First-principles data

With r2SCAN+rVV10, we obtain for amorphous Nb91Hf9 oxide (remark: a learned potential made the glass) an avg. CN of cations of 5.74, an avg. bond length of 1.977 angstrom and a formation energy of -2.92 eV per atom.

Calculations on a-Nb0.72Ta0.28O2.5 with r2SCAN+rVV10 (remark: a learned potential made the glass) yield an avg. CN of cations of 5.54, an avg. bond length of 1.950 angstrom and a formation energy of -2.88 eV per atom.

With r2SCAN+rVV10, we obtain for a-Nb0.8Ti0.2O2.4 (remark: a learned potential made the glass) an avg. CN of cations of 5.63, an avg. bond length of 1.955 angstrom and a formation energy of -2.92 eV per atom.